Simulation summary

Within DFT-r2SCAN, Mg2CuAu4 (space group I4/mmm) is found to have a unscreened plasma energy of free electrons of 6.40 eV, a least unscreened plasma energy over polarisations of 6.11 eV, a plasmonic quality −ε1/ε2 at 633 nm of 1.2, a sunlight absorbed by an opaque piece of 23 %, a daylight through a 10 nm film of 31 % and a width of hyperbolic range of 0.00 eV.
As2Pd6Si (space group P-62m) was studied in DFT-r2SCAN, where its unscreened plasma energy of free electrons equals 4.13 eV, its least unscreened plasma energy over polarisations equals 3.80 eV, its lowest plasmon equals 17.86 eV, its sunlight absorbed by an opaque piece equals 42 %, its daylight through a 10 nm film equals 19 % and its width of hyperbolic range equals 0.00 eV.
Within DFT-r2SCAN, Ni5PdSbTe2 (space group I4mm) is found to have a unscreened plasma energy of free electrons of 4.10 eV, a least unscreened plasma energy over polarisations of 1.51 eV, a lowest plasmon of 16.36 eV, a plasmonic quality −ε1/ε2 at 633 nm of 0.63, a sunlight absorbed by an opaque piece of 41 % and a daylight through a 10 nm film of 40 %.
NbNi2Zn (space group P4/mmm) was studied in DFT-r2SCAN, where its unscreened plasma energy of free electrons equals 5.38 eV, its least unscreened plasma energy over polarisations equals 4.69 eV, its lowest plasmon equals 14.55 eV, its plasmonic quality −ε1/ε2 at 633 nm equals 0.39, its sunlight absorbed by an opaque piece equals 36 % and its daylight through a 10 nm film equals 26 %.
Within DFT-r2SCAN, Au2CuGaSc4 (space group R-3m) is found to have a unscreened plasma energy of free electrons of 4.65 eV, a least unscreened plasma energy over polarisations of 4.55 eV, a lowest plasmon of 12.82 eV, a sunlight absorbed by an opaque piece of 47 %, a daylight through a 10 nm film of 39 % and a width of hyperbolic range of 0.00 eV.
ordered Mg0.5Zn1.5Al (space group C2/c) was studied in DFT-r2SCAN, where its unscreened plasma energy of free electrons equals 8.81 eV, its least unscreened plasma energy over polarisations equals 8.60 eV, its lowest plasmon equals 13.61 eV, its plasmonic quality −ε1/ε2 at 633 nm equals 1.2, its sunlight absorbed by an opaque piece equals 13 % and its daylight through a 10 nm film equals 11 %.
Within DFT-r2SCAN, MgCu2-type Al2Gd is found to have a unscreened plasma energy of free electrons of 3.73 eV, a lowest plasmon of 14.49 eV, a plasmonic quality −ε1/ε2 at 633 nm of 0.13, a sunlight absorbed by an opaque piece of 41 %, a daylight through a 10 nm film of 20 % and a mean interband ε2 from 800 to 2500 nm of 39.
Within r2SCAN+rVV10, AlCaCuSr (space group R3m) is found to have a unscreened plasma energy of free electrons of 3.96 eV, a least unscreened plasma energy over polarisations of 3.73 eV, a lowest plasmon of 10.40 eV, a plasmonic quality −ε1/ε2 at 633 nm of 1.4, a sunlight absorbed by an opaque piece of 31 % and a daylight through a 10 nm film of 56 %.